First-principles data

When orthorhombic Mg2CdZnTe2Se2 in Pmm2 is calculated with r²SCAN0, the energy of mixing from Mg2CdZnTe4 and Mg2CdZnSe4 in the Pmm2 structure is 21.38 meV/atom.

We ran LDA on orthorhombic Mg2CdZnTeSe3 in Pmm2 and found that its energy of mixing from Mg2CdZnTe4 and Mg2CdZnSe4 in the Pmm2 structure is 8.093 meV/atom.